Calculated properties

La3SbSe2 (space group Immm) was studied in DFT (r2SCAN), where its calculated density equals 6.25 g/cm3, its energy relative to the most stable decomposition products equals 8 meV/atom and its N(EF) equals 0.49 per eV per atom.
Ti2FeSi2 (space group C2/m) was studied in DFT (r2SCAN), where its calculated density equals 4.94 g/cm3, its energy relative to the most stable decomposition products equals 60 meV/atom, its cohesive energy (E_coh) equals 5.32 eV/atom and its N(EF) equals 0.42 per eV per atom.
Within DFT (r2SCAN), ZrCu2Al5 (space group I4/mmm) is found to have a calculated density of 4.88 g/cm3, an energy relative to the most stable decomposition products of 19 meV/atom, a cohesive energy (E_coh) of 4.30 eV/atom and a N(EF) of 0.24 per eV per atom.
Li7W5O16 (space group P1) was studied in r2SCAN+U+rVV10, where its calculated density equals 7.05 g/cm3 and its energy relative to the most stable decomposition products equals 53 meV/atom.
Bi3Te2S (space group P-3m1) was studied in r2SCAN+rVV10, where its calculated density equals 7.82 g/cm3, its energy relative to the most stable decomposition products equals 53 meV/atom, its cohesive energy (E_coh) equals 2.85 eV/atom and its N(EF) equals 0.03 per eV per atom. Experimentally, it has a density of 8.13 g/cm³ (sulphotsumoite, calculated from cell, X-ray).
Within DFT (r2SCAN), Y3Al (space group P63/mmc) is found to have a calculated density of 4.42 g/cm3, an energy relative to the most stable decomposition products of 43 meV/atom, a cohesive energy (E_coh) of 4.20 eV/atom and a N(EF) of 0.92 per eV per atom.
CaTlPb2 (space group P42/mmc) was studied in DFT (r2SCAN), where its calculated density equals 9.36 g/cm3, its energy relative to the most stable decomposition products equals 1 meV/atom, its cohesive energy (E_coh) equals 2.81 eV/atom and its N(EF) equals 0.53 per eV per atom.
Within r2SCAN+U, Fe2Sc4O9 (space group P-3c1) is found to have a calculated density of 4.31 g/cm3.
Ni2GeSi (space group P21/m) was studied in DFT (r2SCAN), where its calculated density equals 7.18 g/cm3, its energy relative to the most stable decomposition products equals 33 meV/atom, its cohesive energy (E_coh) equals 4.83 eV/atom and its N(EF) equals 0.27 per eV per atom.
Within r2SCAN+rVV10, ordered In0.75Ga0.25P (space group P-43m) is found to have a calculated density of 4.65 g/cm3, an energy relative to the most stable decomposition products of 18 meV/atom and a cohesive energy (E_coh) of 3.52 eV/atom.
2H-AgNiO2 (space group P63/mmc) was studied in DFT (r2SCAN), where its calculated density equals 7.29 g/cm3, its energy relative to the most stable decomposition products equals -44 meV/atom, its cohesive energy (E_coh) equals 4.11 eV/atom and its N(EF) equals 0.38 per eV per atom.
Within DFT (r2SCAN), Ni3Ga (space group Pm-3m) is found to have a calculated density of 9.21 g/cm3, an energy relative to the most stable decomposition products of -23 meV/atom, a cohesive energy (E_coh) of 4.48 eV/atom and a N(EF) of 0.52 per eV per atom.
Fe6Si2B (space group P-62m) was studied in DFT (r2SCAN), where its calculated density equals 6.94 g/cm3, its energy relative to the most stable decomposition products equals -21 meV/atom, its cohesive energy (E_coh) equals 5.10 eV/atom and its N(EF) equals 0.37 per eV per atom.
Within r2SCAN+rVV10, MgZn2N2 (space group P-3m1) is found to have a calculated density of 5.65 g/cm3, an energy relative to the most stable decomposition products of 23 meV/atom and a cohesive energy (E_coh) of 3.32 eV/atom.
Within r2SCAN+rVV10, InTaS2 (space group P-6m2) is found to have a calculated density of 7.28 g/cm3, an energy relative to the most stable decomposition products of -39 meV/atom, a cohesive energy (E_coh) of 5.27 eV/atom and a N(EF) of 0.33 per eV per atom.
Ba4GaO (space group Cmcm) was studied in DFT (r2SCAN), where its calculated density equals 4.76 g/cm3, its energy relative to the most stable decomposition products equals 109 meV/atom, its cohesive energy (E_coh) equals 3.29 eV/atom and its N(EF) equals 0.43 per eV per atom.
Co2MnGe (space group Fm-3m) was studied in OFR2, where its calculated density equals 9.01 g/cm3 and its N(EF) equals 0.32 per eV per atom.
Within r2SCAN+rVV10, AgMg3Se4 (space group I-42m) is found to have a calculated density of 3.96 g/cm3, an energy relative to the most stable decomposition products of 149 meV/atom, a cohesive energy (E_coh) of 3.41 eV/atom and a N(EF) of 0.63 per eV per atom.
Within DFT (r2SCAN), ZnSiAsP (space group Cc) is found to have a calculated density of 4.11 g/cm3, an energy relative to the most stable decomposition products of 4 meV/atom and a cohesive energy (E_coh) of 3.44 eV/atom.
Within r2SCAN+rVV10, Rb3Se2S (space group P-62m) is found to have a calculated density of 3.37 g/cm3, an energy relative to the most stable decomposition products of 8 meV/atom and a cohesive energy (E_coh) of 2.93 eV/atom.
Within DFT (r2SCAN), Pt9In2Pb (space group P4/mmm) is found to have a calculated density of 18.38 g/cm3, an energy relative to the most stable decomposition products of 4 meV/atom, a cohesive energy (E_coh) of 5.21 eV/atom and a N(EF) of 0.65 per eV per atom.
Hf4ZrC4 (space group C2/m) was studied in DFT (r2SCAN), where its calculated density equals 11.21 g/cm3, its energy relative to the most stable decomposition products equals 17 meV/atom, its cohesive energy (E_coh) equals 7.88 eV/atom and its N(EF) equals 0.23 per eV per atom.
Within r2SCAN+rVV10, Sr2NbO4 (space group I4/mmm) is found to have a calculated density of 5.44 g/cm3, an energy relative to the most stable decomposition products of 22 meV/atom, a cohesive energy (E_coh) of 6.25 eV/atom and a N(EF) of 0.23 per eV per atom.
Tb2Ni3Si5 (space group Ibam) was studied in DFT (r2SCAN), where its calculated density equals 7.07 g/cm3, its energy relative to the most stable decomposition products equals -17 meV/atom and its N(EF) equals 0.24 per eV per atom.